{"formula": "hexagonal germanium nitride (Ge3N4)", "sg": "P63/m", "case": "structure type β-Si3N4, tensile axis ∥ [0001], other σ_ij = 0", "xc": "HSE06 on r2SCAN geometries", "remark": "the same calculation in r2SCAN missed its lab check", "ideal tensile strength estimated at the r2SCAN peak strain [GPa]": 42.0}
{"formula": "water-induced Si–Ge bond scission in aqueous Si(GeH3)(OH)2-GeH3 (a molecular model of SiGe)", "case": "in water alone, 1 additional explicit solvent water, direct route with no adduct", "xc": "LC-ωPBE-D3(BJ)/SMD//B3LYP-D4", "remark": "this method missed its lab check; the change with temperature is unreliable; ωB97M-V's barriers for Ge and SiGe are far above those from measured etch rates", "decadic logarithm of the Eyring–Polanyi rate per bond in s⁻¹ at 80 °C in neat water": -3.9, "decadic logarithm of the Eyring–Polanyi rate per bond in s⁻¹ at 160 °C in neat water": -2.1}
{"formula": "reaction Al(Me-amd)Cl2* → Al(Me-amd)Cl* + Cl* on Al-terminated Ni2Al3(10-11)", "case": "Me-amd: N,N'-dimethylacetamidinate", "xc": "optB88-vdW//rev-vdW-DF2", "remark": "the same calculation in rev-vdW-DF2 missed its lab check; the barrier may be far too high, as the path may not begin at the reactant's lowest pose", "activation energy from the adsorbed reactant [eV]": 0.57, "transition-state energy relative to the gas-phase reactant [eV]": -2.28}
{"formula": "amorphous-phase In2O3", "case": "O atom (bonded to 4 In; 2.62 Å from the defect) at an O vacancy (charge +2; the missing O was bonded to 4 In; nearest metals In at 2.5 Å, In at 2.5 Å, In at 2.5 Å, In at 2.7 Å and In at 3.5 Å)", "xc": "DFT-r2SCAN", "remark": "not checked against measurements; a learned potential made the glass; without the cell's charged background, about 0.2 eV higher per unit of positive charge; with the core hole its sign may differ", "O 1s BE shift (initial state only) vs. mean O BE of the defect-free film [eV]": 0.32, "ΔE_B(O 1s, initial state) with respect to the same site in the defect-free cell [eV]": 0.48}
{"formula": "clean AlN(10-10)", "case": "reaction B(C2H5)3(g) → B(C2H5)2* + C2H5* (dissociative adsorption; B(C2H5)2 goes to the N atom and C2H5 to the Al atom) at two bonded surface atoms (bare Al and bare N), 1.23 nm² cell", "xc": "HSE06-D3(BJ)//r2SCAN+rVV10", "remark": "not checked against measurements", "ΔE_ads of the pre-reaction complex (negative when bound) [eV]": -2.38, "E_rxn of the product vs. separated reactants [eV]": -2.74}
{"formula": "bilayer of GaSe-type GaInS2 (S-In-Ga-S from the bottom) on GaSe in AbbA BccB stacking", "case": "stacking written from the bottom layer up, anion sites capitalized, lattice mismatch fully accommodated by strain", "xc": "HSE06 on r2SCAN+rVV10 geometries", "remark": "not checked against measurements", "energy of the top of the valence band measured from the vacuum level on the upper side, at 0.17 of the distance from Γ to K [eV]": -5.860, "VBM weight on layer 1 from the bottom [%]": 85, "VBM weight on layer 2 from the bottom [%]": 15, "CBM energy at the Γ point referenced to the top-surface vacuum level [eV]": -3.892, "layer 1 character of the conduction-band minimum (bottom layer = 1) [%]": 5, "layer 2 character of the conduction-band minimum (bottom layer = 1) [%]": 95}
{"formula": "an intermediate of the gas-phase ligand exchange HfI4 + BCl3 → HfClI3 + BCl2I", "case": "singlet, with both the old and the new bonds", "xc": "ωB97X-D3(BJ)", "B–I distance (bond formed in the reaction) [angstrom]": 2.26, "bond order (Mayer) of the B–I bond formed on going from reactants to products": 0.90}
{"formula": "antimony diffusion along the Σ5 (210)[001] symmetric tilt grain boundary in fcc rhodium", "xc": "DFT-r2SCAN", "remark": "this method missed its lab check", "energy of substitutional Sb relative to the lowest-energy Sb configuration there [eV]": 0.00, "E(Sb_Rh + V_Rh pair) − E(most stable Sb state there) [eV]": 0.50, "relative stability of the Sb interstitial/interstitialcy (energy above the lowest-energy Sb state there) [eV]": 1.14}
{"formula": "clean GaN(10-10)", "case": "C atom (bonded to H and 2 C, and to Ga of the surface) of intact adsorbed acetylacetone (enol), surface coverage 1.01 nm⁻²", "xc": "HSE06 ΔSCF on r2SCAN+rVV10 geometries", "remark": "its lab check passed, but had no case like this; at best metastable, as a reacted form is lower", "C 1s binding energy (referenced to the vacuum level of the adsorbate-free surface, calibrated to one measured line) [eV]": 289.25}
{"formula": "Al(iPr-amd)I2 adsorbed on Al/Co-terminated CoAl(110)", "case": "iPr-amd: N,N'-diisopropylacetamidinate", "xc": "RPBE//rev-vdW-DF2", "remark": "the same calculation in rev-vdW-DF2 missed its lab check on binding energies; an adsorbate has partly split", "adsorption Gibbs free energy ΔG_ads(T, p) at T = 200 °C and p = 10 Pa, harmonic approximation [eV]": 0.02}
{"formula": "the reaction CH3OH* → CH2OH* + H* on Mo(321) precovered with 1.2 C6H6 per nm²", "case": "1.67 nm² cell", "xc": "harmonic transition-state theory on RPBE//rev-vdW-DF2", "log10 k_f(200 °C) in s⁻¹": 4.7, "log10 k_f(300 °C) in s⁻¹": 6.0, "log10 k_f(400 °C) in s⁻¹": 6.9, "common logarithm of the rate constant of the back reaction in s⁻¹ per site, at 300 °C and unit coverages": 0.7}
{"formula": "pre-reaction complex of the gas-phase protolysis Al(C2H5)(NH2)2 + NH3 → Al(NH2)3 + C2H6", "case": "spin singlet", "xc": "PW6B95-D3(BJ)//ωB97X-D3(BJ)", "remark": "not checked against measurements", "298 K enthalpy referenced to the isolated reactants [kJ mol⁻¹]": -75.2}
{"formula": "O vacancy near the interface of SiO2 on Si3N4 (model 2)", "case": "within a-SiO2, 5.4 Å beyond interface 1, first shell of 2 Si", "xc": "DFT-r2SCAN", "remark": "one site in one model; a metastable level in HSE06; the carrier is trapped on other atoms nearby; its rebonding leaves an atom further out short of a bond; the same calculation in HSE06 missed its lab check", "ε(+2/+1) − E_VBM, a-Si3N4 [eV]": 0.09}
{"formula": "alpha-Al2O3", "sg": "R-3c", "case": "C on O's site next to Y on Al's site, charge +3, spin 1/2, about C1 symmetry, nucleus: Y with 9 O at 2.01 to 3.01 Å and 1 C at 2.31 Å, part of the defect, 2.31 Å from the atom with the most spin", "xc": "DFT-HSE06", "remark": "the isotropic part lacks core polarization", "⁸⁹Y principal hyperfine coupling constant (smallest in magnitude) [MHz]": -10.2, "intermediate-magnitude principal component of A(⁸⁹Y) [MHz]": -11.1, "⁸⁹Y principal hyperfine coupling constant (largest in magnitude) [MHz]": -18.6}
{"formula": "HfS2 (P-3m1) with 2.08% of the Hf sites occupied by V (3.1×10²⁰ cm⁻³)", "case": "periodically doped bulk layered solid, neutral dopants, cell held at the pristine r2SCAN+rVV10 size and shape, no spin-orbit interaction", "xc": "r2SCAN on r2SCAN+rVV10 geometries", "remark": "not checked against measurements; one dopant per cell can't show mixed charge states", "no. of free carriers per dopant (host conduction or valence band)": 0.00}
{"formula": "In on Hf's site near the interface of amorphous HfO2 on amorphous In2O3", "case": "2.2 Å into the amorphous HfO2 from interface 1, at a site bonded to 6 O", "xc": "HISS", "remark": "one site in one model; a metastable level in HSE06; involves a charge at which the stack's own anions bond to each other; the same calculation in HSE06 missed its lab check", "ε(+1/0) − E_VBM, a-In2O3 [eV]": 2.54}